First-principles data

GGA-PBEsol predicts that Cs₃AuCl₂ (space group I4/mmm, tetragonal) has a min. optical phonon freq. at Γ (imag. as negative) of 19.01 cm⁻¹.

GGA-PBEsol gives ScNb2Ru3 (space group P4/mmm) (remark: doubtful) an electronic density of states near the Fermi level (within about 0.2 eV) of 0.708 states/eV per atom.

HSE06 hybrid DFT predicts that Ga₄Al₃PAs₆ (space group R3m, rhombohedral) (-1.5% uniaxial strain parallel to [0001]) (remark: without LO-TO splitting) has a maximum zone-center phonon frequency (no LO-TO splitting) of 418 cm⁻¹.

PET-OMAD-S (machine-learned potential) gives Hf₂WAl₃ (space group R3̄m, rhombohedral) a single-crystal elastic constant C44 of 95.29 GPa, a ν_VRH of 0.250, a polycrystalline P-wave velocity of 5.020 km s⁻¹, a vt (polycrystal) of 2.898 km s⁻¹ and a θD from elastic constants of 371.5 K.